Calculated properties

Co2Ga3 in P-3m1 (+2% uniaxial strain along [0001], other dimensions held) was studied in SevenNet-0 (machine-learned potential), where its elastic strain energy equals 3.970 meV atom⁻¹ and its uniaxial tensile stress (negative in compression) equals 4.572 GPa.
Within r2SCAN meta-GGA, zircon-type O4ScV (+1% biaxial strain in the (001) plane) is found to have an elastic strain energy of 1.800 meV atom⁻¹ and an average in-plane normal stress (+ tensile, − compressive) of 2.718 GPa.